1. Cs₂MnF₄ (cesium tetrafluoromanganate(II)) (I4/mmm, no. 139): HSE06 hybrid DFT computed Eg 5.09 eV
2. C₁₀H₂₄P₂O₄ (C2/m, no. 12), -2% strain applied along the [001] axis: TM computed Eg 3.43 eV